First-principles data

## Zr3Hf2N4 (C2/m, #12)
r2SCAN+rVV10 results
ΔEf: -1.81 eV/atom

## ScBi7Ge6O24 (R3, #146)
r2SCANh results
ΔEf: -1.73 eV/atom

## Pt7Rh16Mn (Cm, #8)
r2SCAN results
ΔEf: -0.07 eV/atom

## SnAg4P10 (R3m, #160)
r2SCAN results
ΔEf: -0.07 eV/atom

## NbScP (Pnma, #62)
LDA results
ΔEf: -1.17 eV/atom

## Ti4N (C2/m, #12)
r2SCAN results
ΔEf: -0.86 eV/atom

## Ga3O7P (R3m, #160)
r2SCAN+rVV10 results
ΔEf: -2.26 eV/atom

## AuSi31 (Cm)
r2SCAN results
ΔEf: 0.06 eV/atom

## Mn3Ca2O8 (C2/m, #12)
r2SCAN+U results
ΔEf: -2.43 eV/atom

## ordered CuIn0.5Al0.5TeSe (C2, #5)
r2SCAN+rVV10 results
ΔEf: -0.48 eV/atom

## ordered MgTe0.75S0.25 (Pmm2, #25)
r2SCAN results
ΔEf: -1.18 eV/atom

## Sn7CrHg8Ag16Se8S24 (Cm, #8)
r2SCAN+rVV10 results
ΔEf: -0.28 eV/atom